GGA-PBEsol gives the (110) face of Ti6C3O2 [No. 12] (film thickness 4.3 Å) a surface energy of 2.89 J/m².
GGA-PBEsol predicts that the (100) face of CsNa2H3 (cesium sodium hydride) [No. 71] (film thickness 8.2 Å) has an ionization energy of 3.94 eV.
r²SCAN gives a neutral Al vacancy defect in FeAlF6 (iron aluminum fluoride) [No. 148] (32-atom host supercell) a net spin moment of the cell of 17 μB and a largest spin moment on one atom of 4.213 μB.
r2SCAN+rVV10 gives Ta replacing W in WMoSTe3 [No. 8] (substitution level 1/4) a lattice constant a of 6.927 Å, a lattice constant b of 27.86 Å, a lattice constant c of 3.458 Å, a mean distance from the doped site to its 6 nearest neighbours of 2.757 Å and a change in volume per atom of 0.864 %.
r²SCAN predicts that Bi replacing Si in tetragonal silicon(IV) sulfide (substitution level 1/16) has a lattice constant a of 5.612 Å, a lattice constant c of 8.770 Å, a mean distance from the doped site to its 4 nearest neighbours of 2.586 Å and a change in volume per atom of 2.980 %.
BLYP gives the (101) face of Hf4SiP [No. 124] (film thickness 8.1 Å) (remark: doubtful: it includes the strain energy of another functional's geometry) a surface energy of 1.58 J/m².
r²SCAN gives Sn replacing Bi in Sr2ZnAsBi [No. 36] (substitution level 1/6) a lattice constant a of 4.410 Å, a lattice constant b of 18.93 Å, a lattice constant c of 7.454 Å, a mean distance from the doped site to its 2 nearest neighbours of 2.637 Å and a change in volume per atom of -0.018 %.
GGA-PBEsol predicts that CaCdFe2Ge4O12 [No. 5] has a computed band gap of 0.00 eV.
r²SCAN predicts that intermetallic LaAu2ZnAl [No. 22] has an elastic Debye temperature of 158.2 K.
r2SCAN+SOC gives a neutral Mg vacancy defect (next to 1 Ga, 10 Mg and 1 Zn) in intermetallic Mg6ZnGa [No. 12] (32-atom supercell, elemental reference states) (remark: doubtful: it includes the strain energy of another functional's geometry) a formation energy of 0.62 eV.
HSE predicts that InGa4Al3N8 (indium gallium aluminum nitride) [No. 156] has a computed widest gap near the Fermi level of 2.287 eV and a computed gap between filled and empty levels of 2.287 eV.
mBEEF gives a neutral Pt vacancy defect (next to 3 S and 3 Se) in TaPt2SSe5 [No. 156] (36-atom host supercell) a density of states within about 0.4 eV of the Fermi level of 0.446 states/eV per atom.
r²SCAN gives a (100) film of RhPt2Zn (about 8 Å thick ({110} on the underlying tetragonal axes), with Pd for the outermost Pt) a computed band gap of 0.00 eV.
MS-B86bl gives the (110) surface of PtPS [P213] (8.2 Å film) a density of states within about 0.2 eV of the Fermi level of 0.299 states/eV per atom.
SevenNet-0+D3(BJ) (machine-learned potential) gives a neutral Na vacancy defect (4-fold site) in Na2MgAlF7 (sodium magnesium aluminum fluoride) [No. 74] (44-atom supercell, elemental reference states) a formation energy of 5.18 eV.
LDA predicts that a neutral Cs vacancy defect in Cs2LiCoC6N6 [No. 225] (32-atom host supercell) has a net spin moment of the cell of 1 μB and a largest spin moment on one atom of 0.376 μB.
HSE predicts that Bi substituting for Mg (site 1 of 3) in Mg3Sc2SiO8 [Cm] (1 in 6) has a lattice constant a of 16.85 Å, a lattice constant b of 3.439 Å, a lattice constant c of 5.765 Å, a mean distance from the doped site to its 4 nearest neighbours of 2.360 Å and a change in volume per atom of 8.543 %.
r²SCAN predicts that the (101) face of intermetallic Zr5AlPb2 [No. 140] (film thickness 12.3 Å) has a mean distance to the nearest neighbour of 2.884 Å, a distance between the film's outermost nuclei of 11.17 Å and a shortest distance between two atoms of 2.750 Å.
LDA predicts that Pb replacing Si in rutile-type silicon(IV) oxide (substitution level 1/16) (remark: doubtful: it includes the strain energy of another functional's geometry) has a substitution energy of 9.77 eV.
r²SCAN predicts that intermetallic Fe5CoAl6 [No. 65] has a volume of 11.9 Å³ per atom.
LDA gives Br replacing Se (site 5 of 5) in Zr2Sn3S5Se5 [No. 156] (substitution level 1/15) (remark: doubtful) a net spin moment of the cell of 0.000 μB and a largest spin moment on one atom of 0.000 μB.
r²SCAN gives the (001) face of AuSn3Sb (gold tin antimonide) [No. 14] (film thickness 11.9 Å) (remark: doubtful) a density of states within about 0.2 eV of the Fermi level of 0.478 states/eV per atom.
HSE gives Ag15HgAl8 [C2/m] a density of states within about 0.4 eV of the Fermi level of 0.219 states/eV per atom.
r2SCAN+rVV10 gives NbWS2Se2 [No. 156] a lattice constant a of 3.310 Å and a lattice constant c of 25.42 Å.
r²SCAN gives Cd substituting for Li in LiMnO2 [Fddd] (1 in 8) a computed gap between filled and empty levels of 0.145 eV.
HSEsol predicts that the (100) face of ScCo4Sn2Ge4 (scandium cobalt tin germanide) [No. 121] (film thickness 9.7 Å) has a computed band gap of 0.00 eV.
GGA-PBEsol predicts that Hf2TiO6 [P42/mnm] has a lowest optical phonon at the zone centre (negative if imaginary) of 63.38 cm⁻¹.
PBEsol+DMFT predicts that TiTa2Si2 (titanium tantalum silicide) [No. 127] has a largest lasting moment of a d shell in the paramagnet of 0.081 μB, a largest instantaneous moment of a d shell of 1.592 μB and a mass enhancement of the quasiparticles of 1.071.
HSE predicts that the (001) surface of Nb4SnSe8 [F-43m] (5.3 Å film) has a work function of 5.07 eV.
HSE06+D3(BJ) gives Cd substituting for Ti in 1T-TiSe2 [P-3m1] (1 in 9) a substitution energy of 4.35 eV.
WC predicts that the (100) surface of ScSbTe [I4/mmm] (6.2 Å film) has a work function of 4.60 eV.
r²SCAN gives a neutral Y interstitial in intermetallic Y5Sc3 [No. 99] (32-atom host supercell) a largest shift of a host atom of 2.390 Å.